Simulation summary

triclinic AlInGa2S4Se2 in No. 1, +1.6% [010] uniaxial strain / r²SCAN / E_strained − E_unstrained: 0.873 meV/atom / σ (uniaxial, tension positive): 0.720 GPa
tetragonal LaPtGe2Sn in No. 107 / SevenNet-l3i5 (machine-learned potential) / lowest q = 0 optical phonon frequency ν_opt (minus sign if imaginary): 28.37 1/cm
TaAl in P-6m2 / LDA / N(E) within ~0.2 eV of EF: 0.510 states/eV per atom / average band velocity magnitude at EF: 5.800 10⁵ m/s / Hill shear modulus: 92.12 GPa / VRH Young's modulus: 233.9 GPa / elastic stiffness constant C11: 283.1 GPa / elastic stiffness constant C12: 141.5 GPa
hexagonal TiS in No. 187 / GFN1-xTB (tight binding) (remark: without LO-TO splitting) / highest-frequency Γ mode without LO–TO splitting: 288 1/cm